According to WC, tetragonal TiV3N [P4/mmm, tetragonal] (remark: doubtful: it includes the strain energy of another functional's geometry) has a ΔE_mix vs. Pm-3m Ti4N and Pm-3m V4N of -2.370 meV atom⁻¹.